Calculated properties

At the PBE level, the (110) surface of Heusler Ni2MnSn (Fm-3m) (8.4 Å film) shows a work function of 4.21 eV.
According to HSE03, TiSn3O8 (R-3) (remark: doubtful: it includes the strain energy of another functional's geometry) has an enthalpy of mixing ΔH_mix from the Pa-3 end members SnO2 and TiO2 of 5.235 meV atom⁻¹.
According to AM05, a neutral In interstitial in InGaP2 (P3m1) (32-atom cell, from the pure elements) (remark: doubtful: it includes the strain energy of another functional's geometry) has a defect formation energy of 3.18 eV.
At the r2SCAN+D3(BJ)-ATM level, GaAlInP3 (P3m1) shows an E_f of -0.51 eV per atom.
According to PBE, the (010) surface of AuCuIn8 (C222) (6.1 Å film) has a mean NN distance of 2.797 Å, an extent of the slab's atomic coordinates along the surface normal of 3.126 Å and a shortest interatomic distance of 2.776 Å.
At the PBE+D3(BJ) level, a two-dimensional crystal of MoSSe (P6_3mc) (1L nanosheet) shows a mean NN distance of 2.447 Å, an out-of-plane distance between the outermost atoms of 3.245 Å and a lattice parameter along the a axis of 3.216 Å.
According to optB88-vdW, MoRu(11-20) surface (P-6m2) (12.3 Å slab) has a work function of 4.47 eV.
According to PW91, BiTaTe4(100) surface (Pmn2_1) (7.8 Å slab) has an electron affinity (EA) of 4.17 eV.
According to PBEsol, Ta2CSe(010) surface (Imm2) (8.1 Å slab) has a D(E) averaged from about 0.2 eV below to about 0.2 eV above EF of 0.556 states/eV per atom.
According to PBE, ordered Ge1.5Si1.5N4 (R-3m) has a volume of 9.4 Å3/atom.
According to LDA, a sheet of Al2SeS (R3m) (2 layers) has a cleavage energy of 0.15 J m-2.
At the PBEsol level, a neutral Li-on-P antisite in LiNiP2O7 (C2) (33-atom cell, from the pure elements) shows a defect formation energy of 7.58 eV.
According to PBE, WPtNi(010) surface (Imm2) (7.5 Å slab) has a surface formation energy of 3.02 J m-2.
At the PBE level, aluminum on the hafnium site (Al_{Hf}) in SnHfGe2 (R3m) (1 out of 7) shows a ΔE_sub of -0.28 eV.
According to PBE+D3, ordered Ga0.5Al0.5As(11-20) surface (P3m1) (4.0 Å slab) (remark: doubtful: it includes the strain energy of another functional's geometry) has a surface formation energy of 0.69 J m-2.
At the LDA level, a (111)-cut slab of nickel (Ni) (thickness: approx. 14 Å) shows a net spin moment of 0.58 μ_B/atom.